First-principles data

formula  symmetry  case  functional  remark  result
(10-10)-oriented rhombohedral MgAl surface  R-3m, #166  8.8 Å film  PBE+rVV10L  -  DOS near EF (about ±0.2 eV) 0.442 states/eV per atom
reidite (ZrSiO4)  I41/a, #88  neutral silicon antisite on the zirconium site, 24-atom cell, from the pure elements  PBE  -  formation energy 6.18 eV
trigonal CoNiCu  P3m1, #156  -  SevenNet-0 (machine-learned potential)  -  wavenumber of the lowest-lying optical phonon at the Brillouin zone centre (negative if imaginary) 81.83 cm-1
(100)-oriented tetragonal TiSnO4 surface  I-4m2, #119  5.8 Å film  HSE03  -  calculated band-gap energy 3.44 eV
(11-20)-oriented trigonal GaAl2AsSb2 surface  P3m1, #156  6.4 Å film  HSE06@PBE  -  electron affinity (EA) 4.57 eV
tetragonal ordered Pb2Sn0.25Si0.25Ge0.5  I4/mmm, #139  -  r2SCAN  -  formation energy per atom 0.20 eV/atom
(100)-oriented orthorhombic AlGa2N3 surface  Imm2, #44  7.9 Å film  PBE  doubtful: it includes the strain energy of another functional's geometry  surface energy γ 2.05 J m-2
rhombohedral CdSnSb2  R3m, #160  phosphorus substitutional on antimony (next to 1 Cd and 3 Sn), 1 in 14  PBE  -  DOS near EF (about ±0.4 eV) 0.292 states/eV per atom